DFT results

GeSnSi2O8 (P2/m) by SevenNet-l3i5+D3(BJ) (machine-learned potential) => bulk modulus 238 GPa
Si4Sn3Ge (Pm) by PBEsol => bulk modulus 59 GPa
HgZnSeTe (P3m1, No. 156) by Stillinger-Weber (force field) => bulk modulus 53 GPa
NiCuAl3 (P3m1) by PET-OMat-S (machine-learned potential) => bulk modulus 120 GPa